First-principles data

At the kinetic Monte Carlo on BEEF-vdW (Quantum ESPRESSO) level, the O/W(110) system after a total O2 exposure of 2 L at T = 450 K shows an oxygen coverage of 0.32 ML. At the hybrid DFT (HSE06) level, the Si⁰–Si²⁺–O diffusion pathway for phosphorus at the interface between (001) silicon and SiO2 (model A, entry 50: Si–Si = 2.35 Å, Si–O–Si = 148°) subjected to +3.0% strain shows a formation energy with respect to the atom in crystalline silicon of 1.60 eV and a migration barrier of 2.02 eV. According to kinetic Monte Carlo on r2SCAN (our DFT code), the O/Mo(110) system after a total O2 exposure of 300 L at T = 600 K has an oxygen coverage of 1 ML. At the r2SCAN (VASP) level, oxygen on the (111) face of copper subjected to +8% strain shows an O adsorption energy at 1/4 ML coverage of -1.96 eV, a differential O adsorption energy from 1/4 to 1/2 ML of -1.03 eV, an incremental adsorption energy of O from 1/2 to 1 ML coverage of 0.276 eV, a Δφ(θ = 1/4 ML) of 0.71 eV and a surface-normal vibrational wavenumber of O at 1/4 ML of 405 1/cm. At the r2SCAN (VASP) level, oxygen on the (110) face of vanadium subjected to +4% strain shows an O adsorption energy at 1/4 ML coverage of -5.71 eV, a differential O adsorption energy from 1/4 to 1/2 ML of -5.02 eV, a Δφ(θ = 1/4 ML) of -0.22 eV and a surface-normal vibrational wavenumber of O at 1/4 ML of 519 1/cm. According to ωB97M-V (PySCF), the AlF + H3Sn–SbH2 insertion reaction has an insertion TS energy relative to isolated reactants of 95.97 kJ mol⁻¹ and a ΔE_r of -66.60 kJ mol⁻¹. At the PET-MAD (a learned potential) level, interfacial Li migration in Si(001)/SiO2 (model A, path O-Si⁴⁺-O, site 12, Si-O-Si angles 136°, 139°) shows a ΔE of the hop of -3.80 eV and a migration barrier of 0 eV. At the HSE06 + spin-orbit coupling level, Si-site Se at the junction of amorphous Ti0.50Si0.50 with Si (sample no. 3, layer 2, site no. 2, local environment: 1 Ti, 4 Si) shows an E_seg (bulk → site) of -0.744 eV and a ΔSBH for electrons of -0.00879 eV. At the r2SCAN (VASP, relaxed, spin orbit: False) level, Si-site In at the junction of amorphous Ti0.50Si0.50 with Si (sample no. 3, layer 2, site no. 2, local environment: 1 Ti, 4 Si) shows an E_seg (bulk → site) of -1.28 eV, a ΔSBH for electrons of 0.170 eV and a change in volume relative to the undoped structure of 9.43 Å3. At the r2SCAN (VASP, relaxed) level, Al substituting for Si in plane 4 (site 1, 4 Si neighbors) at the a-Ti0.50Si0.50/Si interface, sample 11 shows an E_seg (bulk → site) of -0.871 eV, a ΔSBH for electrons of 0.486 eV and a change in volume relative to the undoped structure of 2.27 Å3. At the r2SCAN (CP2K, on a learned potential's structure) level, silicon diffusion via Si⁰-Si²⁺-O at the +1.0% strained SiO2/Si(001) interface (model A, entry 4, Si-Si bond length 2.37 Å, Si-O-Si bond angle 126°) shows a formation energy with respect to the atom in crystalline silicon of 4.05 eV and a migration barrier of 0.319 eV. At the DFT (r2SCAN) level, a Σ3(112) molybdenum grain boundary modeled in a 3-fold supercell with an interstitial oxygen impurity at site 2 shows a GB segregation energy E_seg per defect of -1.67 eV, a grain boundary energy of -0.0551 J/m2, a GB excess volume of 0.235 Å and a specific resistance of 0.8163 fΩ m². At the hybrid DFT (HSE06) level, Al hopping along Si²⁺-O-Ge(for Si⁴⁺) at a Si(001)/SiO2 interface, model B (across 21: Si-O-Si 150°) shows a ΔE of the hop of -0.704 eV and a migration barrier of 0.453 eV. At the the mean of r2SCAN and BEEF-vdW level, the O/Ag(111) system after a total O2 exposure of 30 L at T = 400 K (remark: a saddle wasn't confirmed) shows an E_ads of the last O atoms of -0.35 eV and an integral adsorption energy per O atom of -0.422 eV. According to OrbMol (a learned potential, on PBE0 structures), the insertion of CF(OH) into H3C-SiH3 has an insertion TS energy relative to isolated reactants of 111.27 kJ mol⁻¹, a ΔE_r of -165.56 kJ mol⁻¹ and a singlet–triplet gap of the inserting species of 247.77 kJ mol⁻¹. At the ωB97M-V (PySCF, def2-TZVPD) level, CF2 leaving (H3C)3Si-CF3 shows a ΔE‡ of 1.636 eV and an energy change of the reaction of 0.766 eV.